First-principles data

Ti36SnSi17N18 (P-6m2) | r2SCAN meta-GGA | incompressibility 190 GPa
triclinic BeInAl$_{2}$AsSe$_{3}$S (#1) | r2SCAN meta-GGA | incompressibility 46 GPa
orthorhombic Sr$_{2}$Ca$_{3}$Cr$_{2}$O$_{7}$ (#71) | r2SCAN meta-GGA | incompressibility 113 GPa
calciolangbeinite (K$_{2}$Ca$_{2}$(SO$_{4}$)$_{3}$) (#19) | r2SCAN meta-GGA | incompressibility 28 GPa
monoclinic Hf$_{2}$TaO$_{5}$N (#14) | r2SCAN meta-GGA | incompressibility 246 GPa
rhombohedral CeNi$_{3}$ (#166) | r2SCAN+rVV10 | incompressibility 153 GPa
rhombohedral Zr$_{6}$SiBr$_{12}$ (#148) | r2SCAN+rVV10 | incompressibility 32 GPa
monoclinic Zn$_{3}$Ga$_{4}$Al$_{3}$Ge$_{3}$N$_{13}$ (#4) | r2SCAN meta-GGA | incompressibility 195 GPa
W4PoO15 (P-1) | r2SCAN+U | incompressibility 60 GPa
rhombohedral Y$_{15}$ThO$_{24}$ (#148) | r2SCAN meta-GGA | incompressibility 148 GPa
monoclinic SrCaB$_{10}$C$_{4}$N$_{4}$H$_{6}$ (#8) | r2SCAN meta-GGA | incompressibility 108 GPa
Ir2Te3 (R-3c) | r2SCAN meta-GGA | incompressibility 125 GPa
SnGeAsTe (P4/mmm) | r2SCAN+rVV10 | incompressibility 62 GPa
K2Ni2Si2O7 (P63/mcm) | r2SCAN+U | incompressibility 139 GPa
rhombohedral Cu$_{2}$ReCl$_{6}$ (#148) | r2SCAN+rVV10 | incompressibility 28 GPa
orthorhombic InAlSiO$_{5}$ (#62) | r2SCAN meta-GGA | incompressibility 123 GPa
tetragonal BaCaFe$_{2}$O$_{5}$ (#123) | r2SCAN+U | incompressibility 138 GPa
cubic Ta$_{3}$Ru$_{8}$Al$_{3}$Sn$_{2}$ (#221) | r2SCAN meta-GGA | incompressibility 247 GPa
rhombohedral LaPt$_{12}$Cu$_{21}$Zn$_{2}$ (#148) | r2SCAN meta-GGA | incompressibility 173 GPa
Os4ZnAl6Si (P1) | r2SCAN meta-GGA | incompressibility 210 GPa
orthorhombic W$_{2}$ReAl$_{2}$ (#65) | r2SCAN meta-GGA | incompressibility 233 GPa
BaCu2Se2 (I4/mmm) | r2SCAN meta-GGA | incompressibility 62 GPa
monoclinic LiRuO$_{2}$ (#12) | r2SCAN meta-GGA | incompressibility 131 GPa
tetragonal Ga$_{4}$BN$_{5}$ (#115) | r2SCAN meta-GGA | incompressibility 175 GPa
cubic NaPrTe$_{2}$ (#227) | r2SCAN+rVV10 | incompressibility 33 GPa
Li7Ta11N16 (P2/m) | r2SCAN meta-GGA | incompressibility 208 GPa
monoclinic VP$_{2}$O$_{7}$ (#15) | r2SCAN+U | incompressibility 33 GPa
tetragonal Ba$_{3}$B$_{14}$ (#123) | r2SCAN+rVV10 | incompressibility 86 GPa
orthorhombic SrLuCuS$_{3}$ (#63) | r2SCAN meta-GGA | incompressibility 63 GPa
trigonal Sc$_{2}$TeO$_{6}$ (#150) | r2SCAN meta-GGA | incompressibility 168 GPa
orthorhombic BaSc$_{2}$Te$_{4}$ (#62) | r2SCAN meta-GGA | incompressibility 46 GPa
monoclinic La$_{4}$Gd$_{12}$Al$_{16}$O$_{47}$ (#6) | r2SCAN meta-GGA | incompressibility 194 GPa